[DFT (r2SCAN)] MnAu5Cu6 (space group Immm): net spin moment = 0.35 μB per atom
[DFT (LDA)] MnRu5Al4 (space group P4/mmm), (110) surface, 8.4 Å film: net spin moment = 0.26 μB per atom
[DFT (r2SCAN)] YMnNiGe2 (space group I-4m2, no. 119): net spin moment = 0.82 μB per atom
[optB88-vdW] IrRhCoCu (space group P3m1, no. 156): net spin moment = 0.66 μB per atom